Simulation summary

When the etch step (*Si)3Si• + IF5(g) → (*Si)3SiF + IF4(g) (the dangling bond taking F from IF5) on H-terminated Si(111) (one H per surface Si atom) (1.15 nm² slab model) is calculated with r2SCAN+rVV10 (remark: its k-points omit Γ, so the gap may be too wide), the E_LUMO of the reacted slab (E_vac = 0, any gas product removed) is -3.83 eV. We ran HSE06-D3(BJ)//r2SCAN+rVV10 on the reaction O-Ti(OtBu)3* + H2O → O-Ti(OH)(OtBu)2* + tBuOH (co-reactant's ligand exchange; following O-H* + Ti(OtBu)4 → O-Ti(OtBu)3* + tBuOH; the grafted Ti is bonded to one O of the surface) on α-cristobalite SiO2(101) surface with 4.9 single silanol groups/nm² (lateral cell size 1.63 nm²) and found that its post-reaction slab LUMO (vs. vacuum, any volatile product removed) is -1.80 eV.